First-principles data

Formula & Space group & Case & Functional & Remark & Result \\
\hline
gallium arsenide & - & Te dopant on an As site complexed with Ga on the As site (Te$_{As}$–Ga$_{As}$), charge-state-specific ground-state geometry & HSE06 hybrid DFT & the spin is unsure & relaxation volume (charge +1, Fermi level at the valence band top) 21.9 Å³; relaxation volume (charge +1, Fermi level at the conduction band bottom) 40.7 Å³; slope of the formation energy with tensile biaxial strain in the (001) plane (charge +1, Fermi level at the valence band top, minimum over orientations) -126 meV/%; slope of the formation energy with tensile biaxial strain in the (001) plane (charge +1, Fermi level at the valence band top, maximum over orientations) -89 meV/%; slope of the formation energy with tensile strain under uniaxial stress along [110] (charge +1, Fermi level at the valence band top, minimum over orientations) -82 meV/%; slope of the formation energy with tensile strain under uniaxial stress along [110] (charge +1, Fermi level at the valence band top, maximum over orientations) -5 meV/% \\
hexagonal tungsten carbide & #187 & phosphorus trapped by the carbon vacancy, P coordination: 6 W + 8 C & r2SCAN meta-GGA & rough, from a coarse k-mesh & relaxation volume 8.3 Å³ \\
cubic Y2O3 & Ia-3 & Al on Y's site next to Si on Y's site, in its lowest form at each charge & r2SCAN meta-GGA & not checked against measurements & relaxation volume (charge -1, Fermi level at the valence band top) -8.6 Å³; relaxation volume (charge -1, Fermi level at the conduction band bottom) -13.0 Å³; slope of the formation energy with tensile biaxial strain in the (001) plane (charge -1, Fermi level at the valence band top, minimum over orientations) 43 meV/%; slope of the formation energy with tensile biaxial strain in the (001) plane (charge -1, Fermi level at the valence band top, maximum over orientations) 104 meV/%; slope of the formation energy with tensile strain under uniaxial stress along [110] (charge -1, Fermi level at the valence band top, minimum over orientations) 3 meV/%; slope of the formation energy with tensile strain under uniaxial stress along [110] (charge -1, Fermi level at the valence band top, maximum over orientations) 70 meV/% \\
aluminum nitride & - & Ga dopant on an Al site complexed with a C dopant on a N site (Ga$_{Al}$–C$_{N}$), charge-state-specific ground-state geometry & r2SCAN meta-GGA & not checked against measurements & relaxation volume (charge +1, Fermi level at the valence band top) 6.2 Å³; relaxation volume (charge +1, Fermi level at the conduction band bottom) 12.9 Å³; slope of the formation energy with tensile biaxial strain in the (001) plane (charge +1, Fermi level at the valence band top) -48 meV/%; slope of the formation energy with tensile strain under uniaxial stress along [100] (charge +1, Fermi level at the valence band top, minimum over orientations) -54 meV/%; slope of the formation energy with tensile strain under uniaxial stress along [100] (charge +1, Fermi level at the valence band top, maximum over orientations) 3 meV/% \\
monoclinic hafnium oxide & #14 & Sn dopant on a Hf site complexed with a N dopant on an O site (Sn$_{Hf}$–N$_{O}$), charge-state-specific ground-state geometry & r2SCAN meta-GGA & not checked against measurements & relaxation volume (charge +1, Fermi level at the valence band top) 3.0 Å³; relaxation volume (charge +1, Fermi level at the conduction band bottom) 3.8 Å³; slope of the formation energy with tensile biaxial strain in the (001) plane (charge +1, Fermi level at the valence band top) 4 meV/%; slope of the formation energy with tensile strain under uniaxial stress along [100] (charge +1, Fermi level at the valence band top) 1 meV/% \\
zinc-blende ZnS & F-43m & interstitial Cl, in the lowest form on its migration path & r2SCAN meta-GGA & not checked against measurements & relaxation volume (charge -1, Fermi level at the valence band top) 27.3 Å³; relaxation volume (charge -1, Fermi level at the conduction band bottom) 18.0 Å³ \\
cubic BAs & F-43m & Cr on B's site, in its lowest form at each charge & r2SCAN meta-GGA & not checked against measurements & relaxation volume (charge -1, Fermi level at the valence band top) 16.6 Å³; relaxation volume (charge -1, Fermi level at the conduction band bottom) 17.7 Å³; slope of the formation energy with tensile biaxial strain in the (001) plane (charge -1, Fermi level at the valence band top) -224 meV/%; slope of the formation energy with tensile strain under uniaxial stress along [110] (charge -1, Fermi level at the valence band top, minimum over orientations) -148 meV/%; slope of the formation energy with tensile strain under uniaxial stress along [110] (charge -1, Fermi level at the valence band top, maximum over orientations) -73 meV/% \\
HZO & #7 & Y dopant on a Zr site complexed with an Y dopant on a Hf site (Y$_{Zr}$–Y$_{Hf}$), atomically ordered alloy, global-minimum geometry for each charge state q & DD-r2SCAN & the pair may not be bound; not checked against measurements & relaxation volume (charge -2, Fermi level at the valence band top) 14.7 Å³; relaxation volume (charge -2, Fermi level at the conduction band bottom) 10.4 Å³; slope of the formation energy with tensile biaxial strain in the (001) plane (charge -2, Fermi level at the valence band top) -261 meV/%; slope of the formation energy with tensile strain under uniaxial stress along [100] (charge -2, Fermi level at the valence band top) -24 meV/% \\
CaF2 & Fm-3m & Y on Ca's site next to interstitial F, in its lowest form at each charge & HSE06 hybrid DFT & not checked against measurements & relaxation volume (charge +1, Fermi level at the valence band top) 6.8 Å³; relaxation volume (charge +1, Fermi level at the conduction band bottom) 19.0 Å³ \\
alpha-alumina & - & Zr dopant on an Al site complexed with a C dopant on an O site (Zr$_{Al}$–C$_{O}$), charge-state-specific ground-state geometry & HSE06 hybrid DFT & not checked against measurements & relaxation volume (charge +1, Fermi level at the valence band top) 15.1 Å³; relaxation volume (charge +1, Fermi level at the conduction band bottom) 23.3 Å³; slope of the formation energy with tensile biaxial strain in the (001) plane (charge +1, Fermi level at the valence band top) -378 meV/%; slope of the formation energy with tensile strain under uniaxial stress along [100] (charge +1, Fermi level at the valence band top, minimum over orientations) -158 meV/%; slope of the formation energy with tensile strain under uniaxial stress along [100] (charge +1, Fermi level at the valence band top, maximum over orientations) -118 meV/% \\
alpha-quartz germanium dioxide & #152 & S interstitial (S$_{i}$), lowest-energy structure on the migration pathway & r2SCAN meta-GGA & a rival form or path lies close; not checked against measurements & relaxation volume (charge +2, Fermi level at the valence band top) 18.9 Å³; relaxation volume (charge +2, Fermi level at the conduction band bottom) 32.3 Å³ \\
zinc-blende ZnSe & F-43m & Ag on Zn's site, in its lowest form at each charge & r2SCAN meta-GGA & not checked against measurements & relaxation volume (charge 0) 6.6 Å³; slope of the formation energy with tensile biaxial strain in the (001) plane (charge 0, minimum over orientations) -68 meV/%; slope of the formation energy with tensile biaxial strain in the (001) plane (charge 0, maximum over orientations) 1 meV/%; slope of the formation energy with tensile strain under uniaxial stress along [110] (charge 0, minimum over orientations) -34 meV/%; slope of the formation energy with tensile strain under uniaxial stress along [110] (charge 0, maximum over orientations) 0 meV/% \\
hexagonal vanadium disilicide & #180 & P on Si's site near Si on V's site & r2SCAN meta-GGA & - & relaxation volume (243-site supercell) 2.7 Å³; distance from the defect atom to the nearest Si atom 2.46 Å; Bader charge of the P defect atom -1.08 e \\
alpha-quartz silica & - & Si monovacancy complexed with a S dopant on an O site (V$_{Si}$–S$_{O}$), charge-state-specific ground-state geometry & DD-r2SCAN & depends on the cell's size; not checked against measurements & relaxation volume (charge 0) -16.8 Å³; slope of the formation energy with tensile biaxial strain in the (001) plane (charge 0) -19 meV/%; slope of the formation energy with tensile strain under uniaxial stress along [100] (charge 0, minimum over orientations) -84 meV/%; slope of the formation energy with tensile strain under uniaxial stress along [100] (charge 0, maximum over orientations) 30 meV/% \\
gallium nitride & - & Ca dopant on a Ga site complexed with a Be dopant on a Ga site (Ca$_{Ga}$–Be$_{Ga}$), charge-state-specific ground-state geometry & r2SCAN meta-GGA & not checked against measurements & relaxation volume (charge 0) 4.1 Å³; slope of the formation energy with tensile biaxial strain in the (001) plane (charge 0) -81 meV/%; slope of the formation energy with tensile strain under uniaxial stress along [100] (charge 0, minimum over orientations) -71 meV/%; slope of the formation energy with tensile strain under uniaxial stress along [100] (charge 0, maximum over orientations) 46 meV/% \\
anatase titanium dioxide & - & La interstitial (La$_{i}$), lowest-energy structure on the migration pathway & HSE06 hybrid DFT & a rival form or path lies close; not checked against measurements & relaxation volume (charge +3, Fermi level at the valence band top) 40.0 Å³; relaxation volume (charge +3, Fermi level at the conduction band bottom) 39.3 Å³ \\
4H-silicon carbide & #186 & N interstitial complexed with a N dopant on a C site (N$_{i}$–N$_{C}$), charge-state-specific ground-state geometry & DD-r2SCAN & not checked against measurements & relaxation volume (charge +1, Fermi level at the valence band top) 8.1 Å³; relaxation volume (charge +1, Fermi level at the conduction band bottom) 8.6 Å³; slope of the formation energy with tensile biaxial strain in the (001) plane (charge +1, Fermi level at the valence band top) -290 meV/%; slope of the formation energy with tensile strain under uniaxial stress along [100] (charge +1, Fermi level at the valence band top, minimum over orientations) -173 meV/%; slope of the formation energy with tensile strain under uniaxial stress along [100] (charge +1, Fermi level at the valence band top, maximum over orientations) -2 meV/% \\
beta-gallium oxide & - & Ti dopant on a Ga site complexed with a Be dopant on a Ga site (Ti$_{Ga}$–Be$_{Ga}$), charge-state-specific ground-state geometry & DD-r2SCAN & not checked against measurements & relaxation volume (charge 0) -6.1 Å³; slope of the formation energy with tensile biaxial strain in the (001) plane (charge 0) 121 meV/%; slope of the formation energy with tensile strain under uniaxial stress along [100] (charge 0) 17 meV/% \\
m-zirconia & - & O monovacancy complexed with a La dopant on a Zr site (V$_{O}$–La$_{Zr}$), charge-state-specific ground-state geometry & HSE06 hybrid DFT & not checked against measurements & relaxation volume (charge +1, Fermi level at the valence band top) 8.4 Å³; relaxation volume (charge +1, Fermi level at the conduction band bottom) 7.8 Å³; slope of the formation energy with tensile biaxial strain in the (001) plane (charge +1, Fermi level at the valence band top) -101 meV/%; slope of the formation energy with tensile strain under uniaxial stress along [100] (charge +1, Fermi level at the valence band top) -6 meV/% \\
sinoite (disilicon dinitride oxide) & - & Bi dopant on a Si site (Bi$_{Si}$), charge-state-specific ground-state geometry & HSE06 hybrid DFT & not checked against measurements & relaxation volume (charge +1, Fermi level at the valence band top) 9.5 Å³; relaxation volume (charge +1, Fermi level at the conduction band bottom) 18.7 Å³; slope of the formation energy with tensile biaxial strain in the (001) plane (charge +1, Fermi level at the valence band top) -145 meV/%; slope of the formation energy with tensile strain under uniaxial stress along [100] (charge +1, Fermi level at the valence band top) -60 meV/% \\
wurtzite ZnO & P63mc & Al on Zn's site next to Na on Zn's site, in its lowest form at each charge & DD-r2SCAN & not checked against measurements & relaxation volume (charge 0) 1.1 Å³; slope of the formation energy with tensile biaxial strain in the (001) plane (charge 0) -34 meV/%; slope of the formation energy with tensile strain under uniaxial stress along [100] (charge 0, minimum over orientations) -20 meV/%; slope of the formation energy with tensile strain under uniaxial stress along [100] (charge 0, maximum over orientations) -3 meV/% \\
gallium phosphide & - & Au dopant on a Ga site (Au$_{Ga}$), charge-state-specific ground-state geometry & DD-r2SCAN & the spin is unsure; not checked against measurements & relaxation volume (charge 0) 2.7 Å³; slope of the formation energy with tensile biaxial strain in the (001) plane (charge 0, minimum over orientations) -57 meV/%; slope of the formation energy with tensile biaxial strain in the (001) plane (charge 0, maximum over orientations) 2 meV/%; slope of the formation energy with tensile strain under uniaxial stress along [110] (charge 0, minimum over orientations) -68 meV/%; slope of the formation energy with tensile strain under uniaxial stress along [110] (charge 0, maximum over orientations) 12 meV/% \\
BN & F-43m & S on N's site next to S on N's site, in its lowest form at each charge & HSE06 hybrid DFT & the pair may not be bound; not checked against measurements & relaxation volume (charge +2, Fermi level at the valence band top) 18.7 Å³; relaxation volume (charge +2, Fermi level at the conduction band bottom) 19.7 Å³; slope of the formation energy with tensile biaxial strain in the (001) plane (charge +2, Fermi level at the valence band top, minimum over orientations) -737 meV/%; slope of the formation energy with tensile biaxial strain in the (001) plane (charge +2, Fermi level at the valence band top, maximum over orientations) -728 meV/%; slope of the formation energy with tensile strain under uniaxial stress along [110] (charge +2, Fermi level at the valence band top, minimum over orientations) -382 meV/%; slope of the formation energy with tensile strain under uniaxial stress along [110] (charge +2, Fermi level at the valence band top, maximum over orientations) -353 meV/% \\
zinc telluride & - & H interstitial complexed with a Cl dopant on a Te site (H$_{i}$–Cl$_{Te}$), charge-state-specific ground-state geometry & r2SCAN meta-GGA & not checked against measurements & relaxation volume (charge 0) -3.2 Å³; slope of the formation energy with tensile biaxial strain in the (001) plane (charge 0, minimum over orientations) -33 meV/%; slope of the formation energy with tensile biaxial strain in the (001) plane (charge 0, maximum over orientations) 93 meV/%; slope of the formation energy with tensile strain under uniaxial stress along [110] (charge 0, minimum over orientations) -16 meV/%; slope of the formation energy with tensile strain under uniaxial stress along [110] (charge 0, maximum over orientations) 71 meV/% \\
rhombohedral lanthanum aluminate & - & Mg dopant on an Al site complexed with a Ca dopant on a La site (Mg$_{Al}$–Ca$_{La}$), charge-state-specific ground-state geometry & DD-r2SCAN & rough, as the host's stress is far from linear; not checked against measurements & relaxation volume (charge 0) 7.6 Å³; slope of the formation energy with tensile biaxial strain in the (001) plane (charge 0) -110 meV/%; slope of the formation energy with tensile strain under uniaxial stress along [100] (charge 0, minimum over orientations) -97 meV/%; slope of the formation energy with tensile strain under uniaxial stress along [100] (charge 0, maximum over orientations) 44 meV/% \\
rutile SnO2 & P42/mnm & Al on Sn's site next to Al on Sn's site, in its lowest form at each charge & HSEsol & not checked against measurements & relaxation volume (charge 0) -13.0 Å³ \\